AgCu2PSe4 (Pmn21)
functional: HSE06
theoretical band gap: 1.3 eV